Calculated properties

| Formula | Case | Functional | Remark | 5-cell median of log₁₀ permeability at 25 °C in the dilute limit, with permeability in mol·m/(m²·s·Pa) |
|---|---|---|---|---|
| SiO2 glass of ordinary density modelled by the bond-switching method | one NH3 molecule | transition-state theory on r2SCAN+rVV10 | not checked against measurements; the glass is a bond-switching model; may hold only below about 10^1 Pa; uncertain by an order of magnitude or more; a real film may be far more permeable; in some cells a lower path may be missing | -23.7 |